DFT results

Bi substituting for Si (next to 1 Ir, 4 Ni and 4 Pd) in IrPdNi2Si2 (P4mm) (1 in 8) was studied in vdW-DF2, where its density of electronic states g(E) within roughly 0.4 eV on either side of the Fermi level equals 0.361 states/eV per atom.
Within r2SCAN meta-GGA, a neutral iron vacancy (site 1 of 2) in trigonal Ba₂LaFe₃O₉ (P3̄m1, #164) (periodic cell with 45 atoms) is found to have a density of electronic states g(E) within roughly 0.4 eV on either side of the Fermi level of 0.112 states/eV per atom, a spin polarization around the Fermi energy of 40.54 %, a total spin magnetic moment of the cell of 31 μB and a maximum spin magnetic moment on a single atom of 3.488 μB.
Within r2SCAN meta-GGA, Ta substituting for V in MgV2Ga4 (I4/mmm) (1 in 8) (remark: doubtful: the cells may be in different spin or electronic states, so their differences needn't come from the stated change) is found to have a density of electronic states g(E) within roughly 0.4 eV on either side of the Fermi level of 0.264 states/eV per atom.
monoclinic Pb₃Sn₂HgTe₆ (Pm, #6) was studied in DFT-LDA, where its density of electronic states g(E) within roughly 0.4 eV on either side of the Fermi level equals 0.196 states/eV per atom.
monoclinic Mo₄Pd₅Pt₃ (C2, #5) was studied in DFT (PBEsol), where its density of electronic states g(E) within roughly 0.4 eV on either side of the Fermi level equals 0.636 states/eV per atom and its MoPt₂–MoPd₂ mixing energy (Immm endmembers as reference) equals -15.07 meV/atom.
Within DFT (PBEsol), triclinic V₃TaNb₂C₆ (P1̄, #2) is found to have a density of electronic states g(E) within roughly 0.4 eV on either side of the Fermi level of 0.437 states/eV per atom.
A neutral Ag vacancy (next to 2 Ag and 10 Au) in Au7Ag5 (C2/m) (36-atom cell) was studied in rev-vdW-DF2, where its density of electronic states g(E) within roughly 0.4 eV on either side of the Fermi level equals 0.274 states/eV per atom.
monoclinic V₃SnO₈ (P2, #3) was studied in DFT (PBEsol), where its density of electronic states g(E) within roughly 0.4 eV on either side of the Fermi level equals 0.438 states/eV per atom, its spin polarization around the Fermi energy equals 87.81 % and its maximum spin magnetic moment on a single atom equals 0.943 μB.
Within optB86b-vdW, orthorhombic BeZnSi₂P₄ (Ama2, #40) is found to have a density of electronic states g(E) within roughly 0.4 eV on either side of the Fermi level of 0.070 states/eV per atom.
A germanium-on-gallium substitution in hexagonal Hf₆CuGa₂ (P6̄2m, #189) (1 out of 6) was studied in HSE06 hybrid DFT, where its density of electronic states g(E) within roughly 0.4 eV on either side of the Fermi level equals 0.603 states/eV per atom.
As substituting for C (site 1 of 3) in SnSi5C3Ge3 (Pmm2) (1 in 12) was studied in r2SCAN+SOC, where its density of electronic states g(E) within roughly 0.4 eV on either side of the Fermi level equals 0.090 states/eV per atom.
tetragonal Y₂Zn₄GaAl₃ (P4̄m2, #115) was studied in r2SCAN+SOC, where its density of electronic states g(E) within roughly 0.4 eV on either side of the Fermi level equals 0.259 states/eV per atom.
A neutral H interstitial in W3B (Cmcm) (24-atom cell) was studied in revTPSS, where its density of electronic states g(E) within roughly 0.4 eV on either side of the Fermi level equals 0.491 states/eV per atom.
Within r2SCAN-L, a neutral platinum vacancy (site 3 of 4) in tetragonal Mg₂Pt₉Ga (P4/mmm, #123) (periodic cell with 24 atoms) is found to have a density of electronic states g(E) within roughly 0.4 eV on either side of the Fermi level of 0.741 states/eV per atom.
BaCaPtAl (R3m) was studied in HSEsol, where its density of electronic states g(E) within roughly 0.4 eV on either side of the Fermi level equals 0.737 states/eV per atom.
Within r2SCAN meta-GGA, a neutral Mo vacancy in Ti2MoSi2 (P4/mbm) (40-atom cell) is found to have a density of electronic states g(E) within roughly 0.4 eV on either side of the Fermi level of 0.478 states/eV per atom.
A neutral Ru interstitial in SrCoRuGe2 (I-4m2) (25-atom cell) was studied in HSE06 hybrid DFT, where its density of electronic states g(E) within roughly 0.4 eV on either side of the Fermi level equals 0.395 states/eV per atom.
A boron-on-carbon substitution (site 1 of 2) in trigonal molybdenum hemicarbide (P3̄1m, #162) (1 out of 9) was studied in r2SCAN meta-GGA, where its density of electronic states g(E) within roughly 0.4 eV on either side of the Fermi level equals 0.599 states/eV per atom.
A neutral cobalt antisite on the aluminum site (next to 6 Al, 4 Ni and 4 Ru) in orthorhombic Ru₃CoNi₂Al₆ (Amm2, #38) (periodic cell with 24 atoms) was studied in HSE06 hybrid DFT, where its density of electronic states g(E) within roughly 0.4 eV on either side of the Fermi level equals 0.281 states/eV per atom, its spin polarization around the Fermi energy equals -7.94 %, its total spin magnetic moment of the cell equals 4.418 μB and its maximum spin magnetic moment on a single atom equals 2.388 μB.
Within HSE06 hybrid DFT, a calcium-on-magnesium substitution (site 1 of 2) in tetragonal Mg₃HfZr₁₂ (P4/mmm, #123) (1 out of 6) is found to have a density of electronic states g(E) within roughly 0.4 eV on either side of the Fermi level of 0.912 states/eV per atom.
A boron-on-nitrogen substitution in cubic copper palladium nitride (Pm3̄m, #221) (1 out of 7) was studied in r2SCAN meta-GGA, where its density of electronic states g(E) within roughly 0.4 eV on either side of the Fermi level equals 0.184 states/eV per atom.
A phosphorus-on-nitrogen substitution (site 5 of 6) in monoclinic TaMo₇N₈ (Cm, #8) (1 out of 16) was studied in HSEsol, where its density of electronic states g(E) within roughly 0.4 eV on either side of the Fermi level equals 0.279 states/eV per atom.
Within r2SCAN meta-GGA, a neutral niobium vacancy (site 2 of 2) in tetragonal Nb₃W₄Mo (P4/mmm, #123) (periodic cell with 32 atoms) is found to have a density of electronic states g(E) within roughly 0.4 eV on either side of the Fermi level of 0.610 states/eV per atom.
A neutral copper vacancy (16-fold site) in cubic Cu₅Sn (F4̄3m, #216) (periodic cell with 24 atoms) was studied in vdW-DF3-opt1, where its density of electronic states g(E) within roughly 0.4 eV on either side of the Fermi level equals 0.403 states/eV per atom.